We ran DFT (r2SCAN) on CdCu2SiTeSe3 (space group #8) and found that its one-dimensional rms displacement of Cu atoms at 298 K is 0.137 Å, its one-dimensional rms displacement of Cd atoms at 298 K is 0.132 Å, its one-dimensional rms displacement of Si atoms at 298 K is 0.094 Å, its one-dimensional rms displacement of Te atoms at 298 K is 0.103 Å and its one-dimensional rms displacement of Se atoms at 298 K is 0.103 Å. We ran G0W0@HSE06 on half-Heusler NiHoSb (on the r2SCAN structure) (remark: 4f levels left out) and found that its computed min. direct gap is 1.58 eV.